First-principles data

compound & case & theory & remark & result \\
\hline
a-InGaZnO (In:Ga:Zn = 2:2:1) & O atom (neighbours Ga at 1.89 Å (which has 5 O), In at 2.06 Å (6 O), In at 2.25 Å (5 O)), defect-free, quenched sample 6, 1 eV broadening, energy scale calibrated to ZnO's measured peak & LAK with a full core hole on r²SCAN geometries & not checked against measurements; a learned potential made the glass & O K-edge XAS peak cross-section (1st of 3 peaks) 0.93 Mb; cross section at the 2nd of 3 maxima in the O K-edge NEXAFS 0.61 Mb; O K-edge absorption cross section at the 3rd of 3 peaks 0.75 Mb \\
amorphous InGaZnO4 quenched at 270 K/ps & O atom (neighbours Ga at 1.90 Å (which has 4 O), Ga at 1.91 Å (4 O), Zn at 2.11 Å (5 O), In at 2.27 Å (5 O)), defect-free, quenched sample 7, 1 eV broadening, energy scale calibrated to ZnO's measured peak & r²SCAN with a full core hole & not checked against measurements; a learned potential made the glass & O K-edge XAS peak cross-section (1st of 3 peaks) 1.00 Mb; cross section at the 2nd of 3 maxima in the O K-edge NEXAFS 1.09 Mb; O K-edge absorption cross section at the 3rd of 3 peaks 0.98 Mb \\
amorphous Ga-Zn oxide (Ga:Zn = 1:1) & O atom (neighbours Ga at 1.83 Å (which has 4 O), Ga at 1.86 Å (4 O), Zn at 1.91 Å (4 O)), defect-free, quenched sample 7, 1 eV broadening, energy scale calibrated to ZnO's measured peak & LAK with a full core hole on r²SCAN geometries & not checked against measurements; a learned potential made the glass & O K-edge XAS peak cross-section (1st of 2 peaks) 1.36 Mb; cross section at the 2nd of 2 maxima in the O K-edge NEXAFS 0.44 Mb \\
a-In-Ga-O (cation ratio In:Ga = 1:5) & O atom (neighbours Ga at 1.85 Å (which has 4 O), Ga at 1.85 Å (4 O), Ga at 1.97 Å (5 O); 2.5 Å from the defect) at an O vacancy (charge 0; the missing O was bonded to 3 Ga; nearest metals Ga at 1.5 Å, Ga at 2.0 Å, Ga at 2.1 Å, In at 3.5 Å and Ga at 3.7 Å), 1 eV broadening, energy scale calibrated to ZnO's measured peak & r²SCAN with a full core hole & not checked against measurements; a learned potential made the glass & O K-edge XAS peak cross-section (1st of 4 peaks) 1.09 Mb; cross section at the 2nd of 4 maxima in the O K-edge NEXAFS 0.75 Mb; O K-edge absorption cross section at the 3rd of 4 peaks 0.73 Mb; O K-edge absorption cross section at the 4th of 4 peaks 0.82 Mb \\
a-In-Zn-O (cation ratio In:Zn = 1:1) & O atom (of a hydroxyl; neighbours Zn at 2.06 Å (which has 5 O), Zn at 2.14 Å (6 O), In at 2.18 Å (6 O); H at 0.972 Å; 0.97 Å from the defect) at interstitial H (charge +1; as a hydroxyl; nearest metals Zn at 2.5 Å, Zn at 2.5 Å, Zn at 2.5 Å, In at 2.7 Å and In at 2.8 Å), 1 eV broadening, energy scale calibrated to ZnO's measured peak & r²SCAN with a full core hole & not checked against measurements; a learned potential made the glass; includes a lasting rearrangement of the glass & O K-edge XAS peak cross-section (1st of 2 peaks) 1.32 Mb; cross section at the 2nd of 2 maxima in the O K-edge NEXAFS 0.85 Mb \\
a-InGaZnO (In:Ga:Zn = 2:1:3) & O atom (neighbours Zn at 1.93 Å (which has 4 O), Zn at 2.01 Å (3 O), Ga at 2.02 Å (4 O), Zn at 2.02 Å (4 O); 2.64 Å from the defect) at an O vacancy (charge 0; the missing O was bonded to 2 In, 1 Ga and 1 Zn; nearest metals In at 1.7 Å, Zn at 1.9 Å, Ga at 2.1 Å, In at 2.7 Å and Zn at 3.7 Å), 1 eV broadening, energy scale calibrated to ZnO's measured peak & LAK with a full core hole on r²SCAN geometries & not checked against measurements; a learned potential made the glass & O K-edge XAS peak cross-section (1st of 2 peaks) 0.90 Mb; cross section at the 2nd of 2 maxima in the O K-edge NEXAFS 0.64 Mb \\
a-In-Ga-O (cation ratio In:Ga = 2:1) & O atom (neighbours Ga at 1.85 Å (which has 4 O), In at 2.19 Å (5 O), In at 2.20 Å (6 O), In at 2.39 Å (6 O); 2.52 Å from the defect) at an O vacancy (charge +2; the missing O was bonded to 3 In; nearest metals In at 1.8 Å, In at 2.1 Å, In at 2.5 Å, In at 3.3 Å and Ga at 3.3 Å), 1 eV broadening, energy scale calibrated to ZnO's measured peak & LAK with a full core hole on r²SCAN geometries & not checked against measurements; a learned potential made the glass; includes a lasting rearrangement of the glass & O K-edge XAS peak cross-section (1st of 4 peaks) 1.25 Mb; cross section at the 2nd of 4 maxima in the O K-edge NEXAFS 0.71 Mb; O K-edge absorption cross section at the 3rd of 4 peaks 0.59 Mb; O K-edge absorption cross section at the 4th of 4 peaks 0.36 Mb \\
a-Ga-Zn-O (cation ratio Ga:Zn = 5:1) & O atom (neighbours Ga at 1.81 Å (which has 4 O), Ga at 1.83 Å (4 O), Ga at 2.23 Å (5 O)), defect-free, quenched sample 6, 1 eV broadening, energy scale calibrated to ZnO's measured peak & r²SCAN with half a core hole & not checked against measurements; a learned potential made the glass & O K-edge XAS peak cross-section (1st of 4 peaks) 1.11 Mb; cross section at the 2nd of 4 maxima in the O K-edge NEXAFS 0.96 Mb; O K-edge absorption cross section at the 3rd of 4 peaks 0.81 Mb; O K-edge absorption cross section at the 4th of 4 peaks 0.42 Mb \\
amorphous Ga-Zn oxide (Ga:Zn = 1:5) & O atom (neighbours Zn at 1.83 Å (which has 3 O), Zn at 1.89 Å (5 O), Zn at 1.94 Å (4 O); 3.22 Å from the defect) at an O vacancy (charge +2; the missing O was bonded to 4 Zn; nearest metals Zn at 2.3 Å, Zn at 2.7 Å, Zn at 2.8 Å, Zn at 3.4 Å and Zn at 3.7 Å), 1 eV broadening, energy scale calibrated to ZnO's measured peak & LAK with a full core hole on r²SCAN geometries & not checked against measurements; a learned potential made the glass & O K-edge XAS peak cross-section (1st of 3 peaks) 0.86 Mb; cross section at the 2nd of 3 maxima in the O K-edge NEXAFS 0.53 Mb; O K-edge absorption cross section at the 3rd of 3 peaks 0.41 Mb \\
a-InGaZnO (In:Ga:Zn = 2:3:1) & O atom (neighbours Ga at 1.84 Å (which has 4 O), Ga at 2.06 Å (5 O), In at 2.08 Å (4 O)), defect-free, quenched sample 7, 1 eV broadening, energy scale calibrated to ZnO's measured peak & r²SCAN with a full core hole & not checked against measurements; a learned potential made the glass & O K-edge XAS peak cross-section (1st of 4 peaks) 0.95 Mb; cross section at the 2nd of 4 maxima in the O K-edge NEXAFS 0.93 Mb; O K-edge absorption cross section at the 3rd of 4 peaks 0.38 Mb; O K-edge absorption cross section at the 4th of 4 peaks 0.51 Mb \\
a-InGaZnO (In:Ga:Zn = 1:4:1) & O atom (neighbours Ga at 1.82 Å (which has 3 O), Ga at 1.84 Å (4 O); 2.78 Å from the defect) at an O vacancy (charge 0; the missing O was bonded to 1 In and 2 Ga; nearest metals Ga at 1.6 Å, Ga at 1.7 Å, In at 2.0 Å, Ga at 3.0 Å and Ga at 3.3 Å), 1 eV broadening, energy scale calibrated to ZnO's measured peak & r²SCAN with a full core hole & not checked against measurements; a learned potential made the glass & O K-edge XAS peak cross-section (1st of 4 peaks) 0.64 Mb; cross section at the 2nd of 4 maxima in the O K-edge NEXAFS 1.06 Mb; O K-edge absorption cross section at the 3rd of 4 peaks 0.51 Mb; O K-edge absorption cross section at the 4th of 4 peaks 0.39 Mb \\
a-Ga-Zn-O (cation ratio Ga:Zn = 1:2) & O atom (neighbours Ga at 1.84 Å (which has 4 O), Zn at 1.92 Å (4 O), Zn at 1.92 Å (4 O)), defect-free, quenched sample 6, 1 eV broadening, energy scale calibrated to ZnO's measured peak & r²SCAN with half a core hole & not checked against measurements; a learned potential made the glass & height of the only peak in the O K-edge absorption cross-section 1.07 Mb \\
a-InGaZnO (In:Ga:Zn = 1:3:6) & O atom (neighbours Ga at 1.83 Å (which has 4 O), Zn at 1.85 Å (3 O), Zn at 2.01 Å (4 O); 2.59 Å from the defect) at an O vacancy (charge 0; the missing O was bonded to 2 Ga and 1 Zn; nearest metals Ga at 1.5 Å, Ga at 1.6 Å, Zn at 2.4 Å, Ga at 3.3 Å and Zn at 3.5 Å), 1 eV broadening, energy scale calibrated to ZnO's measured peak & r²SCAN with half a core hole & not checked against measurements; a learned potential made the glass & O K-edge XAS peak cross-section (1st of 3 peaks) 1.05 Mb; cross section at the 2nd of 3 maxima in the O K-edge NEXAFS 0.89 Mb; O K-edge absorption cross section at the 3rd of 3 peaks 0.61 Mb \\
a-In-Ga-O (cation ratio In:Ga = 1:1) & O atom (neighbours Ga at 2.01 Å (which has 5 O), In at 2.16 Å (5 O), In at 2.24 Å (4 O), In at 2.34 Å (6 O); 2.62 Å from the defect) at an O vacancy (charge +2; the missing O was bonded to 2 In and 1 Ga; nearest metals In at 2.3 Å, In at 2.4 Å, Ga at 3.3 Å, In at 3.4 Å and In at 3.6 Å), 1 eV broadening, energy scale calibrated to ZnO's measured peak & LAK with a full core hole on r²SCAN geometries & not checked against measurements; a learned potential made the glass & O K-edge XAS peak cross-section (1st of 3 peaks) 1.21 Mb; cross section at the 2nd of 3 maxima in the O K-edge NEXAFS 0.62 Mb; O K-edge absorption cross section at the 3rd of 3 peaks 0.38 Mb \\
a-In-Ga-O (cation ratio In:Ga = 3:1) & O atom (neighbours In at 2.13 Å (which has 6 O), In at 2.14 Å (6 O), In at 2.14 Å (6 O), In at 2.30 Å (6 O)), defect-free, quenched sample 5, 1 eV broadening, energy scale calibrated to ZnO's measured peak & r²SCAN with a full core hole & not checked against measurements; a learned potential made the glass & O K-edge XAS peak cross-section (1st of 2 peaks) 1.20 Mb; cross section at the 2nd of 2 maxima in the O K-edge NEXAFS 0.89 Mb \\
a-In-Zn-O (cation ratio In:Zn = 2:1) & O atom (neighbours Zn at 1.89 Å (which has 4 O), In at 2.11 Å (6 O), In at 2.18 Å (6 O), In at 2.27 Å (6 O)), defect-free, quenched sample 7, 1 eV broadening, energy scale calibrated to ZnO's measured peak & LAK with a full core hole on r²SCAN geometries & not checked against measurements; a learned potential made the glass & O K-edge XAS peak cross-section (1st of 3 peaks) 0.81 Mb; cross section at the 2nd of 3 maxima in the O K-edge NEXAFS 1.01 Mb; O K-edge absorption cross section at the 3rd of 3 peaks 0.44 Mb \\
a-In-Zn-O (cation ratio In:Zn = 1:5) & O atom (neighbours Zn at 1.96 Å (which has 4 O), Zn at 2.01 Å (4 O), Zn at 2.06 Å (4 O), Zn at 2.08 Å (5 O)), defect-free, quenched sample 3, 1 eV broadening, energy scale calibrated to ZnO's measured peak & LAK with a full core hole on r²SCAN geometries & not checked against measurements; a learned potential made the glass & O K-edge XAS peak cross-section (1st of 3 peaks) 1.27 Mb; cross section at the 2nd of 3 maxima in the O K-edge NEXAFS 0.74 Mb; O K-edge absorption cross section at the 3rd of 3 peaks 0.46 Mb \\
amorphous In-Ga-Zn oxide (In:Ga:Zn = 1:1:2) & O atom (neighbours Ga at 1.79 Å (which has 4 O), Zn at 1.97 Å (4 O), In at 2.06 Å (5 O); 2.7 Å from the defect) at an O vacancy (charge +2; the missing O was bonded to 2 Ga and 1 Zn; nearest metals Zn at 2.6 Å, Ga at 2.9 Å, Ga at 3.0 Å, Zn at 3.1 Å and Zn at 3.2 Å), 1 eV broadening, energy scale calibrated to ZnO's measured peak & LAK with a full core hole on r²SCAN geometries & not checked against measurements; a learned potential made the glass; includes a lasting rearrangement of the glass & O K-edge XAS peak cross-section (1st of 3 peaks) 1.00 Mb; cross section at the 2nd of 3 maxima in the O K-edge NEXAFS 0.36 Mb; O K-edge absorption cross section at the 3rd of 3 peaks 0.44 Mb \\
a-In-Zn-O (cation ratio In:Zn = 5:1) & O atom (neighbours In at 2.04 Å (which has 6 O), In at 2.09 Å (6 O), In at 2.09 Å (5 O)), defect-free, quenched sample 5, 1 eV broadening, energy scale calibrated to ZnO's measured peak & r²SCAN with a full core hole & not checked against measurements; a learned potential made the glass & O K-edge XAS peak cross-section (1st of 4 peaks) 0.94 Mb; cross section at the 2nd of 4 maxima in the O K-edge NEXAFS 0.72 Mb; O K-edge absorption cross section at the 3rd of 4 peaks 0.71 Mb; O K-edge absorption cross section at the 4th of 4 peaks 0.51 Mb \\
a-InGaZnO (In:Ga:Zn = 2:1:2) & O atom (neighbours Ga at 1.89 Å (which has 4 O), Zn at 1.97 Å (4 O), Zn at 2.01 Å (4 O), In at 2.25 Å (6 O); 3.89 Å from the defect) at an O vacancy (charge +2; the missing O was bonded to 1 In, 1 Ga and 1 Zn; nearest metals Zn at 2.7 Å, Zn at 2.7 Å, Ga at 2.8 Å, In at 3.1 Å and Ga at 3.6 Å), 1 eV broadening, energy scale calibrated to ZnO's measured peak & r²SCAN with a full core hole & not checked against measurements; a learned potential made the glass; includes a lasting rearrangement of the glass & O K-edge XAS peak cross-section (1st of 2 peaks) 1.02 Mb; cross section at the 2nd of 2 maxima in the O K-edge NEXAFS 0.90 Mb \\
a-In-Ga-O (cation ratio In:Ga = 1:2) & O atom (neighbours Ga at 1.85 Å (which has 4 O), In at 2.09 Å (6 O), In at 2.14 Å (5 O)), defect-free, quenched sample 1, 1 eV broadening, energy scale calibrated to ZnO's measured peak & r²SCAN with a full core hole & not checked against measurements; a learned potential made the glass & O K-edge XAS peak cross-section (1st of 3 peaks) 0.90 Mb; cross section at the 2nd of 3 maxima in the O K-edge NEXAFS 1.02 Mb; O K-edge absorption cross section at the 3rd of 3 peaks 0.30 Mb \\
a-InGaZnO (In:Ga:Zn = 1:3:2) & O atom (neighbours Ga at 1.89 Å (which has 5 O), Zn at 1.99 Å (4 O), Zn at 1.99 Å (4 O), Zn at 2.00 Å (4 O)), defect-free, quenched sample 8, 1 eV broadening, energy scale calibrated to ZnO's measured peak & r²SCAN with half a core hole & not checked against measurements; a learned potential made the glass & O K-edge XAS peak cross-section (1st of 2 peaks) 1.03 Mb; cross section at the 2nd of 2 maxima in the O K-edge NEXAFS 1.53 Mb \\
a-Ga-Zn-O (cation ratio Ga:Zn = 2:1) & O atom (neighbours Ga at 1.88 Å (which has 4 O), Ga at 1.91 Å (4 O), Zn at 1.93 Å (3 O); 2.98 Å from the defect) at an O vacancy (charge +2; the missing O was bonded to 2 Ga and 1 Zn; nearest metals Zn at 2.6 Å, Zn at 3.0 Å, Ga at 3.1 Å, Ga at 3.2 Å and Ga at 3.6 Å), 1 eV broadening, energy scale calibrated to ZnO's measured peak & r²SCAN with a full core hole & not checked against measurements; a learned potential made the glass & O K-edge XAS peak cross-section (1st of 3 peaks) 1.66 Mb; cross section at the 2nd of 3 maxima in the O K-edge NEXAFS 0.86 Mb; O K-edge absorption cross section at the 3rd of 3 peaks 0.46 Mb \\
a-InGaZnO (In:Ga:Zn = 1:2:1) & O atom (neighbours Ga at 1.85 Å (which has 5 O), Zn at 1.94 Å (4 O), In at 2.27 Å (5 O)), defect-free, quenched sample 6, 1 eV broadening, energy scale calibrated to ZnO's measured peak & r²SCAN with half a core hole & not checked against measurements; a learned potential made the glass & height of the only peak in the O K-edge absorption cross-section 1.30 Mb \\
amorphous In-Zn oxide (In:Zn = 1:3) & mean spectrum of 8 random O atoms, defect-free, quenched sample 6, 1 eV broadening, energy scale calibrated to ZnO's measured peak & LAK with a full core hole on r²SCAN geometries & not checked against measurements; a learned potential made the glass & height of the only peak in the O K-edge absorption cross-section 0.92 Mb \\
a-InGaZnO (In:Ga:Zn = 3:2:1) & O atom (neighbours Ga at 2.08 Å (which has 4 O), In at 2.09 Å (5 O), In at 2.14 Å (5 O), In at 2.50 Å (6 O); 2.47 Å from the defect) at an O vacancy (charge +2; the missing O was bonded to 1 In, 1 Ga and 1 Zn; nearest metals Ga at 2.2 Å, In at 2.5 Å, Zn at 2.6 Å, In at 3.1 Å and Ga at 3.5 Å), 1 eV broadening, energy scale calibrated to ZnO's measured peak & r²SCAN with a full core hole & not checked against measurements; a learned potential made the glass & O K-edge XAS peak cross-section (1st of 4 peaks) 1.32 Mb; cross section at the 2nd of 4 maxima in the O K-edge NEXAFS 0.58 Mb; O K-edge absorption cross section at the 3rd of 4 peaks 0.84 Mb; O K-edge absorption cross section at the 4th of 4 peaks 0.39 Mb \\
a-InGaZnO (In:Ga:Zn = 1:1:4) & O atom (neighbours Ga at 1.91 Å (which has 4 O), Ga at 1.98 Å (4 O), Zn at 2.03 Å (4 O), In at 2.29 Å (5 O); 3.05 Å from the defect) at an O vacancy (charge +2; the missing O was bonded to 2 In and 2 Zn; nearest metals Zn at 2.2 Å, Zn at 2.2 Å, Ga at 2.7 Å, In at 2.8 Å and In at 2.9 Å), 1 eV broadening, energy scale calibrated to ZnO's measured peak & r²SCAN with half a core hole & not checked against measurements; a learned potential made the glass & O K-edge XAS peak cross-section (1st of 3 peaks) 1.16 Mb; cross section at the 2nd of 3 maxima in the O K-edge NEXAFS 0.90 Mb; O K-edge absorption cross section at the 3rd of 3 peaks 0.97 Mb \\
a-In-Zn-O (cation ratio In:Zn = 1:2) & O atom (of a hydroxyl; neighbours Zn at 1.92 Å (which has 4 O), Zn at 2.02 Å (4 O), In at 2.34 Å (6 O); H at 1.031 Å; 1.03 Å from the defect) at interstitial H (charge +1; as a hydroxyl; nearest metals Zn at 2.3 Å, Zn at 2.4 Å, Zn at 2.5 Å, In at 2.6 Å and Zn at 2.7 Å), 1 eV broadening, energy scale calibrated to ZnO's measured peak & r²SCAN with a full core hole & not checked against measurements; a learned potential made the glass; includes a lasting rearrangement of the glass & O K-edge XAS peak cross-section (1st of 2 peaks) 0.98 Mb; cross section at the 2nd of 2 maxima in the O K-edge NEXAFS 1.27 Mb \\
a-InGaZnO (In:Ga:Zn = 2:1:1) & O atom (neighbours In at 2.08 Å (which has 4 O), In at 2.20 Å (5 O), In at 2.22 Å (5 O), In at 2.23 Å (5 O); 2.3 Å from the defect) at an O vacancy (charge 0; the missing O was bonded to 3 In; nearest metals In at 1.7 Å, In at 1.9 Å, In at 2.3 Å, In at 3.1 Å and Ga at 3.3 Å), 1 eV broadening, energy scale calibrated to ZnO's measured peak & r²SCAN with half a core hole & not checked against measurements; a learned potential made the glass & O K-edge XAS peak cross-section (1st of 3 peaks) 1.05 Mb; cross section at the 2nd of 3 maxima in the O K-edge NEXAFS 0.98 Mb; O K-edge absorption cross section at the 3rd of 3 peaks 0.44 Mb \\